Calculated properties

Within r²SCAN, ScZnZr (Cmcm) is found to have a L* (CIELAB colour) of 80, a CIELAB a* of 1, a b* of 4 and a CIELAB chroma C* of 4.
Within r²SCAN, La2PdCu3Sb4 (P-4m2) is found to have a L* (CIELAB colour) of 79, a CIELAB a* of -1, a b* of 2 and a CIELAB chroma C* of 2.
Within r²SCAN, ordered Ta₀.₅Nb₀.₅ (Cmmm) is found to have a L* (CIELAB colour) of 73, a CIELAB a* of 4, a b* of -4 and a CIELAB chroma C* of 6.
AuInY (P6₃/mmc) was studied in r²SCAN, where its L* (CIELAB colour) equals 83, its CIELAB a* equals 0.00, its b* equals 3 and its CIELAB chroma C* equals 3.